First-principles data

orthorhombic ordered Zr$_{0.2}$Ti$_{0.8}$N(001) slab (space group Immm, #71), 22.7 Å thick; optB88-vdW (remark: doubtful: it includes the strain energy of another functional's geometry); surface energy 2.96 J/m²